DFT results

[DFT-PBE] orthorhombic PtFe2Mn [Pmm2, No. 25]: a-axis lattice constant = 3.100 Å, cell length b = 4.158 Å, c = 8.336 Å, density = 11.18 g/cm³, average nearest-neighbor distance = 2.565 Å, shortest Fe nearest-neighbour distance = 2.516 Å
[DFT-PBEsol] rhombohedral Ti2CN [R-3m, No. 166], at a pressure of 5 GPa: a-axis lattice constant = 2.985 Å, c = 14.65 Å, density = 5.363 g/cm³, average nearest-neighbor distance = 2.111 Å, shortest Ti nearest-neighbour distance = 2.109 Å, longest Ti–neighbour distance in the first coordination sphere = 2.115 Å
[DFT-PBEsol] tetragonal ZnCd2Te3 [I-4m2, No. 119], at a pressure of 2 GPa: a-axis lattice constant = 4.425 Å, c = 18.86 Å, density = 6.054 g/cm³, average nearest-neighbor distance = 2.691 Å, shortest Te nearest-neighbour distance = 2.621 Å, longest Te–neighbour distance in the first coordination sphere = 2.765 Å
[DFT-PBEsol] monoclinic VTaO5 [P2_1/m, No. 11], -1% [100] uniaxial strain: a-axis lattice constant = 3.858 Å, cell length b = 3.721 Å, c = 12.41 Å, density = 5.811 g/cm³, average nearest-neighbor distance = 1.813 Å, shortest Ta nearest-neighbour distance = 1.903 Å